TaCp adsorbed on Si-terminated TaSi2(10-12) precovered with 15.7 Si per nm², 1.53 nm² cell | RPBE//rev-vdW-DF2 (remark: the same calculation in rev-vdW-DF2 missed its lab check on clean surfaces; the layer has a lower arrangement that the search missed; the layer is metastable) | formation energy E_f with respect to solid tantalum and gaseous CH4 and H2: 4.71 eV | ΔE_ads relative to the clean surface (positive = weaker adsorption): -0.01 eV
aqueous Si-Br scission on post-halogen-etch Si (Si(SiH3)3-Br cluster) with F⁻ as the attacking species, no further explicit waters, etchant at 1 mol/L, direct path with no adduct | PBE0-D3(BJ)/SMD//B3LYP-D4 (remark: this method missed its lab check; with so few waters the separated reactants lie too high, so the etchant seems too reactive) | ΔG of the reactant complex vs. separated reactants (25 °C): 17.0 kJ mol⁻¹ | ΔG(separated reactants → product complex) at 25 °C: -109.2 kJ mol⁻¹
In2O3 (Ia-3) at a substitutional Se doping level of 1.9×10²¹/cm³ (6.25% of In positions), periodic array of neutral dopants, site beside 6 O, at the undoped r2SCAN lattice, site symmetry 1, no spin-orbit coupling | HSE06 on r²SCAN geometries (remark: not checked against measurements; another form is close in energy, and other methods may prefer it) | ratio of doped to pristine band group velocity at the Fermi level, with supercell folding corrected for: 0.92 | unfolded-band spectral weight at k_F: 85 % | Se character of the band at the Fermi surface: 3.2 % | Fermi-surface band character from the original atom on the dopant site, before substitution: 3.2 %
the reaction CH* → C* + H* on Si-terminated HfSi(210) (axes b < c < a) | harmonic transition-state theory on RPBE//rev-vdW-DF2 (remark: the surface itself rearranges) | common logarithm of the rate constant of the back reaction in s⁻¹ per site, at 300 °C and unit coverages: 6.6
a regular Al-O bond near the interface of Al2O3 on GaN(0001), 1.1 Å into the amorphous Al2O3 from interface 2, the N face, (000-1), of GaN against Al2O3, total charge 0, reaction: among the atoms of Al-O + HF, a step that breaks Al-O and O-H and forms Al-O and O-H | RPBE (remark: one path at one site in one model; a more direct path may be much lower; more than one step, with one saddle converged; not checked against measurements) | ΔE‡ (forward): 2.09 eV | reverse activation energy: 1.72 eV
amorphous indium-gallium oxide (1:2 In:Ga), In atom (with a share of the trapped electrons; neighbours O at 2.16, 2.23, 2.31, 2.31 and 2.51 Å; nearest metal Ga at 2.61 Å; 3.75 Å from the defect) at interstitial H (charge -1; as a hydroxyl; nearest metals Ga at 2.3 Å, In at 2.5 Å, In at 2.5 Å, In at 2.8 Å and Ga at 3.1 Å) | r²SCAN ΔSCF (remark: not checked against measurements; a learned potential made the glass; metals trap two of the electrons, and in HSE06 such forms are almost never as stable as charge +1; includes a lasting rearrangement of the glass; without the cell's charged background, about 0.2 eV higher per unit of positive charge) | In 3d core-level shift (CLS) from the mean In binding energy in the pristine film: -0.37 eV
Cu2Al3 (P-3m1), free-standing 1 nm thick (0001) film, 10 atomic layers, both faces Al-terminated and cut 0.95 Å above the next Cu layer, 300 K, current along [1-100] | PBEsol on rescaled r²SCAN geometries (remark: not checked against measurements) | width-normalised ballistic conductance for a chemical potential shift of -0.2 eV: 9.04 G₀/nm | width-normalised ballistic conductance for a chemical potential shift of -0.1 eV: 9.45 G₀/nm | width-normalised ballistic conductance for a chemical potential shift of +0.1 eV: 9.52 G₀/nm | width-normalised ballistic conductance for a chemical potential shift of +0.2 eV: 8.38 G₀/nm
monoclinic HfO2(-111), bare before 0.8 nm⁻² of HF was added, recoil ejection of F from the surface, kick along the outward normal to the F atom, which has 2 F-Hf bonds to the surface and lies 0.81 Å below the highest atom, 1.31 nm² cell at 0 K | r²SCAN molecular dynamics (remark: not checked against measurements; the fragment may still share charge with the slab where its flight was stopped) | min. recoil energy required for ejection: 8.39 eV | recoil threshold in units of the frozen-atom removal energy: 1.12
VCl4 + CH3OH → V(CH3O)Cl3 + HCl (gas-phase protonolysis) | transition-state theory with Eckart tunneling on ωB97M-V//ωB97X-D3(BJ) (remark: this method missed its lab check on rates) | decadic logarithm of the reaction rate constant in cm³ per molecule per second at 100 °C in the high-pressure limit: -15.9 | decadic logarithm of the reaction rate constant in cm³ per molecule per second at 200 °C in the high-pressure limit: -15.4 | decadic logarithm of the reaction rate constant in cm³ per molecule per second at 300 °C in the high-pressure limit: -15.0 | decadic logarithm of the reaction rate constant in cm³ per molecule per second at 400 °C in the high-pressure limit: -14.7
OH-terminated α-cristobalite SiO2(101) with 4.9 single Si-OH groups per nm², band of the wag of CH2 bonded to C and Ru (mixed with the bend of OH bonded to Si; the lower in wavenumber of 2 such; one mode per cell) at the reacting site after the step O-H* + Ru(EtCp)(dmpd) → O-Ru(dmpd)* + EtCpH (dmpd = 2,4-dimethylpentadienyl), 1.6 nm² cell | r²SCAN+rVV10 (remark: not checked against measurements; the product may have lower forms) | IR intensity per cell with the field normal to the surface: 0.0 km/mol
TaAl3 (I4/mmm), D022 structure, in shear on (001) along [010], other stresses relaxed | r²SCAN | lowest phonon frequency at 14% shear strain (small-supercell wavevectors, translational modes excluded, negative if imaginary): 2.66 THz | lowest phonon frequency at 21% shear strain (small-supercell wavevectors, translational modes excluded, negative if imaginary): 0.63 THz
V atom dissolved interstitially in amorphous Ru46W28N26, relaxed from the largest voids, mean over sites | r²SCAN (remark: this method missed its lab check; a learned potential made the glass; some hops end in hardly any well; the glass settled further at some sites; single hops understate the barrier to diffusion) | lowest single-hop migration barrier: 1.09 eV | E_sol at the saddle point of the easiest hop, referenced to bulk V: 0.09 eV
Si(110) covered with hydrogen except at the reacting site, band of the bend of SiH bonded to three Si (the higher in wavenumber of 2 such; one mode per cell) at the reacting site after the step Si2H6(g) → SiH3* + SiH3* (at two bonded surface atoms (bare Si and bare Ge)), 1.3 nm² cell | r²SCAN+rVV10 (remark: the product may have lower forms) | harmonic frequency: 657 cm⁻¹ | ν̃_harm with H replaced by ²H: 484 cm⁻¹
reaction Ru(dmbd)(CO)3* → Ru(CH3C(CH2)C(CH2)CH2)(CO)3* + H* on Ru(10-15) precovered with 5.9 O per nm², 1.69 nm² cell, dmbd: 2,3-dimethylbutadiene | harmonic transition-state theory on rev-vdW-DF2 (remark: this method missed its lab check on clean surfaces' barriers; the barrier may be too high, as the path starts above the reactants' lowest state; the layer rearranges into a higher form than its reference, and a lower one may exist; the search may have missed a lower arrangement of the layer; may be too fast, as any rise to the separated fragments isn't counted) | log₁₀ of the forward rate constant k_f (s⁻¹) at 200 °C: 2.0 | log₁₀ of the forward rate constant k_f (s⁻¹) at 300 °C: 3.8 | log₁₀ of the forward rate constant k_f (s⁻¹) at 400 °C: 5.2 | decadic logarithm of the reactive sticking coefficient at 300 °C in the absence of blocking by the layer: 0.0
amorphous La2Si2O7, one H2O molecule, at one cell's lowest site, centred 2.52 Å from the nearest atom of the undisturbed glass, closest contact H to O 1.66 Å, at rest | r²SCAN+rVV10 (remark: a learned potential made the glass; for the intact gas, which may also react with the glass) | largest harmonic wavenumber of the guest species with the host immobilized: 3360 cm⁻¹ | rigid-host harmonic frequency ω of guest mode 2 (in descending order of frequency): 3190 cm⁻¹ | harmonic vibrational frequency of the guest's 3rd highest mode with the glass atoms frozen: 1660 cm⁻¹ | 4th highest harmonic frequency from the guest-only partial Hessian: 820 cm⁻¹ | 5th highest harmonic frequency from the guest-only partial Hessian: 750 cm⁻¹ | 6th highest harmonic frequency from the guest-only partial Hessian: 690 cm⁻¹
bare Pt(111), O atom (in C3NiO3; bonded to C; O-C 1.16 Å; one of 2 alike) of the adsorbed product of the step Ni(CO)4 → Ni(CO)3* + CO*, coverage 0.94 per nm² | r²SCAN+rVV10 (remark: the program warned about the relaxation's electronic state; the product may have lower forms) | vertical distance above the highest heavy atom of the adsorbate-free surface: 3.0 Å
glassy AlOF, ligand transfer F* + NbCl5 → Cl* + NbFCl4, which hands Cl to a top Al atom (originally bonded to 4 F and 2 O), 1.39 nm² cell | transition-state theory on r²SCAN+rVV10 (remark: this method missed its lab check on barriers; a higher saddle may lie on the way; a lower path may exist; one site of one small amorphous model; the barrier may be largely the molecule's release from another site; the products lie above the transition state; the starting site has a lower form) | log10 of the rate of passing over the activation barrier in s⁻¹ per available site, gas reactant at 1 Torr, 350 °C: 1.2 | log10 of the kinetic constant in s⁻¹ for the adsorbed molecule passing over the barrier at 150 °C: -3.6 | log10 of the kinetic constant in s⁻¹ for the adsorbed molecule passing over the barrier at 250 °C: -0.5 | log10 of the kinetic constant in s⁻¹ for the adsorbed molecule passing over the barrier at 350 °C: 1.5
gas-phase dissociative electron attachment e⁻ + Y(NMe2)2(OH) → Y(NMe2)2⁻ + OH | ωB97M-V//ωB97X-D3(BJ) (remark: not checked against measurements) | minimum energy thermochemically required for the reaction at 0 K: 4.68 eV
gallium phosphide (GaP) (#216), knocked-on phosphorus atom, bonded to 4 Ga, 144-atom cell at 0 K, kicked along [1 0.08 0.09], 55° from pointing at a bonded neighbour, on a line that passes 1.4 Å from the Ga atom 4.3 Å ahead, one trajectory after a recoil of 15.7 eV | r²SCAN molecular dynamics | recoil atom displacement after 39.7 fs: 2.88 Å | recoil atom displacement after 57.13 fs: 3.18 Å | recoil atom displacement after 89.73 fs: 3.37 Å | recoil atom displacement after 131.38 fs: 3.70 Å | recoil atom displacement after 196.56 fs: 4.60 Å | recoil atom displacement after 289.37 fs: 4.67 Å
a-InGaZnO (In:Ga:Zn = 1:3:6), Zn atom (bonded to 4 O; 2.62 Å from the defect) at an O vacancy holding two H (charge +2; as one H on metal and a hydroxyl; the missing O was bonded to 4 Zn; nearest metals Zn at 1.8 Å, Zn at 2.1 Å, Zn at 2.7 Å, Zn at 2.9 Å and Ga at 3.5 Å) | r²SCAN (remark: not checked against measurements; a learned potential made the glass; without the cell's charged background, about 0.2 eV higher per unit of positive charge; with the core hole its sign may differ) | initial-state Zn 1s core-level binding energy shift relative to the Zn average in the defect-free film: 0.25 eV | Zn 1s binding energy shift in the initial-state approximation, relative to the same atom without the defect: 0.55 eV
cleavage of the Si–O bond by H3PO4 in water for the SiF3-OSi(OH)3 cluster model of SiO2, 1 further explicit water, etchant at 1 mol/L, associative path | ωB97M-V/SMD//B3LYP-D4 (remark: this method missed its lab check) | ΔG of the reactant complex vs. separated reactants (25 °C): 11.3 kJ mol⁻¹ | ΔG for forming the first intermediate, an adduct, from the separate reactants at 25 °C: 3.5 kJ mol⁻¹ | Gibbs free energy of TS2 (Si–O bond formation) relative to the separated reactants at 25 °C: 31.2 kJ mol⁻¹ | ΔG of the second intermediate vs. separated reactants (adduct, 25 °C): 22.6 kJ mol⁻¹ | Int3 adduct free energy vs. free reactants (25 °C): 34.6 kJ mol⁻¹ | ΔG(isolated reactants → Si–O cleavage TS4) at 25 °C: 45.9 kJ mol⁻¹
h-boron nitride (#194), B_N, net spin 1 μB at charge +1 and 0 μB at charge 0 | HISS (remark: this method missed its lab check) | (+/0) level relative to the valence band maximum: 0.70 eV | (+/0) level's depth below the conduction band minimum: 5.56 eV
the gas-phase dissociative ionization e⁻ + BMe2(hfac) → BMe2 + hfac⁺ (rearranged) + 2 e⁻, hfac: hexafluoroacetylacetonato | ωB97M-V//ωB97X-D3(BJ) (remark: not checked against measurements) | minimum energy thermochemically required for the reaction at 0 K: 15.66 eV
reactant complex of the gas-phase reaction RuCp2 + Si(OH)(OSiH3)3 → RuCp(OH) + Si(OSiH3)3(cyclo[CHCHCHCHCH]), singlet; second reactant: a molecular model of a lone silanol; surface modeled: silica | ωB97X-D3(BJ) | Si-C internuclear distance for the bond formed in going from reactants to products: 3.73 Å | Si–C Mayer BO (bond made in the reaction): 0.00
clean Ir(111) single-crystal surface, ordered monolayer of the carboxylic acid C3H6O2 (R-COOH → RCOO* + ½ H2, R = ethyl), 3.93 molecules per nm², 1 per cell | optB88-vdW on rev-vdW-DF2 geometries (remark: not checked against measurements; a thicker slab probably binds a little more strongly) | energy change per molecule on reaction of the gas with the uncoated surface (negative if energy is released): -1.02 eV
antipolar orthorhombic (Pbca) Hf0.5Zr0.5O2 with Sr on 3.12% of the cation sites and compensating vacancies on 1.56% of the O sites, clamped to the polar phase's (001) plane at +2% biaxial strain, in its own lowest orientation, one quasi-random Zr16Hf15SrO63 cell | PBEsol (remark: not checked against measurements) | minimum pseudocubic lattice parameter: 4.945 Å | intermediate pseudocubic lattice parameter: 5.141 Å | maximum pseudocubic lattice parameter: 5.358 Å
BCl3 adsorbed on H-terminated Ge(110), with one H on each top Ge atom, coverage 0.74 per nm², intact | r²SCAN+rVV10 | shortest nonbonded B···H distance between adsorbate B and surface H: 2.56 Å | largest change in B-Cl bond length on adsorption: 0.003 Å
beta-gallium(III) oxide (#12), Be_Ga-Be_Ga complex, charge -1, spin 1/2, on the Ga site with 4 O at a mean 1.84 Å and the Ga site with 4 O at a mean 1.84 Å, about Cs symmetry, nucleus: O with 3 Ga at 1.84 to 1.94 Å, 2.64 Å from the atom with the most spin | r²SCAN on HSE06 geometries | e²qQ/h for ¹⁷O: 4.62 MHz | atomic spin population (Voronoi partitioning): 0.080 electrons
alpha-Al2O3 (R-3c), interstitial Al, net spin 1 μB at charge 0 and 0 μB at charge -1, in a metastable form at charge 0 | HISS | total mass-weighted distortion ΔQ (0/-1): 1.82 amu^½ Å | largest atomic displacement between the 0 and -1 charge states: 0.21 Å
oxygen vacancy with incorporated nitrogen near the interface between amorphous HfO2 and the amorphous SiO2 beneath it, 2.7 Å into the amorphous HfO2 from interface 1 | HISS (remark: one site in one model; not checked against measurements) | energy gain on capture of a free N atom (positive if bound) without change of the charge state +1: 3.91 eV | energy gain on capture of a free N atom (positive if bound) without change of the charge state 0: 6.33 eV | binding energy of N relative to a free N atom (positive if bound), Fermi level at the CBM of amorphous HfO2: 9.77 eV
zirconium nitride (ZrN) (#225), O_i, under 1 bar each of H2O and H2, if no compound forms | r²SCAN (remark: not checked against measurements) | common logarithm of the equilibrium O-to-host atom ratio in solid solution at 100 °C: -22.8 | common logarithm of the equilibrium O-to-host atom ratio in solid solution at 400 °C: -13.7 | common logarithm of the equilibrium O-to-host atom ratio in solid solution at 800 °C: -9.4
gallium nitride (GaN), Be_Ga-Mg_Ga complex, net spin 1 μB at charge -1 and 0 μB at charge -2 | HSE06 (remark: the pair isn't bound at some charges) | total mass-weighted distortion ΔQ (-1/-2): 1.43 amu^½ Å | largest atomic displacement between the -1 and -2 charge states: 0.12 Å